Simulation summary

clean (001) surface of C54-TiSi₂, MoCl5 adsorbed on a full inhibitor layer of ethanol (bound by EtOH → C2H5O* + H*; 5.1 per nm²), cell footprint 1.57 nm² by r2SCAN+rVV10 (remark: not checked against measurements; the adsorbed precursor is ionized, so this holds only at about one per cell; the slab has a lower form) → molecular adsorption energy, E(surface + molecule) − E(surface) − E(molecule) -1.52 eV
RuO₂(110) (clean surface), HfCl4 adsorbed on a full inhibitor layer of aniline (bound by aniline → C6H6N* + H*; 1.7 per nm²), cell footprint 1.18 nm² by optB88-vdW//r2SCAN+rVV10 (remark: not checked against measurements; its electronic state is in doubt; r2SCAN+rVV10's magnetism here may be an artefact) → molecular adsorption energy, E(surface + molecule) − E(surface) − E(molecule) -2.85 eV
clean copper (111) surface, HfCl4 adsorbed on a full inhibitor layer of CF3C2H4SH (bound by CF3C2H4SH → C3H4SF3* + ½ H2; 6.1 per nm²), cell footprint 1.48 nm² by r2SCAN+rVV10 (remark: not checked against measurements) → molecular adsorption energy, E(surface + molecule) − E(surface) − E(molecule) -0.34 eV
NiAl(110) (clean surface), bis(ethylcyclopentadienyl)ruthenium adsorbed, cell footprint 0.92 nm² by RPBE//r2SCAN+rVV10 (remark: not checked against measurements; crowded by its periodic images) → molecular adsorption energy, E(surface + molecule) − E(surface) − E(molecule) 0.38 eV
clean tungsten (110) surface, H2O adsorbed on a full inhibitor layer of HCOOH (bound by HCOOH → CHO2* + ½ H2; 7.4 per nm²), cell footprint 1.48 nm² by r2SCAN+rVV10 (remark: this method missed its lab check on layers' densities and losses) → molecular adsorption energy, E(surface + molecule) − E(surface) − E(molecule) -0.64 eV
H-terminated Si(110) (one H per top-layer Si atom), methoxo(methyl)bis(methylcyclopentadienyl)hafnium adsorbed, cell footprint 1.25 nm² by optB88-vdW//r2SCAN+rVV10 (remark: not checked against measurements) → molecular adsorption energy, E(surface + molecule) − E(surface) − E(molecule) -0.81 eV
OH-terminated a-MoO₃ (4.1 OH/nm²) as a model for molybdenum native oxide, MoCl5 adsorbed on a full inhibitor layer of acetic acid (bound by AcOH + OH* → C2H3O2* + H2O; 4.1 per nm²), less one molecule per cell,, cell footprint 1.46 nm² by rev-vdW-DF2//r2SCAN+rVV10 (remark: not checked against measurements; a structure isn't fully relaxed; one patch of a glass that a learned potential made; the reference layer relaxed to a lower form) → molecular adsorption energy, E(surface + molecule) − E(surface) − E(molecule) -0.90 eV
amorphous SiO2 with 4.1 OH per nm², bis(ethylcyclopentadienyl)ruthenium adsorbed on a full inhibitor layer of benzoic acid (bound by PhCOOH + OH* → C7H5O2* + H2O; 3.4 per nm²), less one molecule per cell,, 1.45 nm² cell by r2SCAN+rVV10 (remark: not checked against measurements; one patch of a glass that a learned potential made; the slab has a lower form) → molecular adsorption energy, E(surface + molecule) − E(surface) − E(molecule) -1.24 eV
bare Pt(111), MoO2Cl2 adsorbed on a full inhibitor layer of acetic acid (bound by AcOH → C2H3O2* + ½ H2; 7.2 per nm²), less one molecule per cell,, 1.67 nm² cell by rev-vdW-DF2//r2SCAN+rVV10 (remark: not checked against measurements) → molecular adsorption energy, E(surface + molecule) − E(surface) − E(molecule) -0.59 eV
O-MoOF₃*-bearing hydroxylated monoclinic ZrO₂(1̄11) (4.5 bridging OH per nm²), from O-H* + MoOF₄ → O-MoOF₃* + HF, H2 adsorbed, cell footprint 1.33 nm² by r2SCAN+rVV10 (remark: not checked against measurements; includes a rearrangement of the surface) → molecular adsorption energy, E(surface + molecule) − E(surface) − E(molecule) -0.13 eV
clean ruthenium (0001) surface, bis(acetylacetonato)dicarbonylruthenium adsorbed on a full inhibitor layer of acetylacetone (enol) (bound by Hacac → C5H7O2* + ½ H2; 2.5 per nm²), cell footprint 1.57 nm² by optB88-vdW//r2SCAN+rVV10 (remark: not checked against measurements; the adsorbed precursor has a lower state, perhaps behind a barrier; the inhibitors move aside, over an unknown barrier) → molecular adsorption energy, E(surface + molecule) − E(surface) − E(molecule) -0.92 eV
TiC(100) (clean surface), tetrakis(ethylmethylamido)hafnium adsorbed, cell footprint 1.21 nm² by RPBE//r2SCAN+rVV10 (remark: not checked against measurements; crowded by its periodic images) → molecular adsorption energy, E(surface + molecule) − E(surface) − E(molecule) 1.43 eV